DFT results

1. VCsBr$_3$ (P6$_3$/mmc): RPBE (remark: not the ground state) highest spin magnetic moment among all atomic sites 2.908 μB [measured: ordered moment 1.8 μB (CsNiCl3 type, for V, extrapolated to 0 K, neutron diffraction)]